{"formula": "RuSi", "sg": "Pm3̄m", "case": "self-supporting film (orientation (111), thickness 1.77 nm), 21 atomic layers, Si-terminated on both sides, T = 300 K, transport along [101̄]", "xc": "PBEsol on rescaled r2SCAN geometries", "remark": "not checked against measurements", "conductance per unit cross section relative to bulk in the ballistic limit": 1.07, "σ/σ_bulk (same constant τ)": 0.822}